Q: What does DFT-r2SCAN give for the (11-20) facet of hexagonal Sc3Pd2In3 [P-62m, no. 189]?
A: The surface energy γ is 1.30 J m⁻².

Task: estimate the r²SCAN+rVV10 result for the (001) facet of orthorhombic MgSeO4 [Cmcm, no. 63].
Answer: surface energy γ 0.93 J m⁻²

Task: estimate the DFT-r2SCAN result for the (10-10) surface of Cu18Sc17SbO36 [P-3m1].
Answer: surface energy γ 0.77 J m⁻²

Q: What does DFT-r2SCAN give for the (011) facet of orthorhombic HoCuS2 [Pnma, no. 62] (remark: perhaps lowered by a distortion)?
A: The surface energy γ is 0.58 J m⁻².

Task: estimate the DFT-PBEsol result for the (013) facet of orthorhombic MoPt3Si4 [Pnma, no. 62].
Answer: surface energy γ 1.91 J m⁻²

Task: estimate the DFT-r2SCAN result for the (0001) facet of rhombohedral PbNb2O6 [R3m, no. 160].
Answer: surface energy γ 0.78 J m⁻²

Q: What does DFT-r2SCAN give for the (001) surface of Ba2MgAsP [C2/m]?
A: The surface energy γ is 0.43 J m⁻².

Q: What does r²SCAN+rVV10 give for the (11-20) facet of trigonal K2Ga4O7 [P-31m, no. 162]?
A: The surface energy γ is 1.21 J m⁻².

Q: What does DFT-r2SCAN give for the (110) facet of A15 V3Ge [Pm-3n, no. 223]?
A: The surface energy γ is 2.37 J m⁻².

Q: What does r²SCAN+rVV10 give for the (11-20) facet of rhombohedral Mg3Pd4Sb [R-3m, no. 166]?
A: The surface energy γ is 1.19 J m⁻².

Task: estimate the DFT-r2SCAN result for the (111) facet of La2Hf2O7 pyrochlore (remark: may be polar).
Answer: surface energy γ 1.56 J m⁻²

Task: estimate the DFT-r2SCAN result for the (310) facet of cubic Ca6Ga7O16 [I-43d, no. 220].
Answer: surface energy γ 0.88 J m⁻²